(110) surface of copper, initially bare, with 8.4 chlorine atoms added per square nanometer, recoil ejection of CuCl from the surface, kick along the outward normal to the group CuCl as a whole with ligands that it shared with its neighbours, which has 7 Cu-Cu, 1 Cu-Cl and 2 Cl-Cu bonds to the surface and whose Cu lies 1.82 Å below the highest atom, 0.72 nm² cell at 0 K by DFT-r2SCAN → avg. Bader charge (bonded Cl neighbors, pre-kick) -0.51 e, avg. Bader charge (bonded Cu neighbors, pre-kick) 0.14 e
initially bare W(110), then modified (added Cl: 7.1 per nm²), recoil ejection of WCl from the surface, kick along the outward normal to the group WCl as a whole with ligands that it shared with its neighbours, which has 10 W-W, 1 W-Cl and 2 Cl-W bonds to the surface and whose W lies 1.93 Å below the highest atom, 0.85 nm² cell at 0 K by DFT-r2SCAN → avg. Bader charge (bonded Cl neighbors, pre-kick) -0.58 e, avg. Bader charge (bonded W neighbors, pre-kick) 0.16 e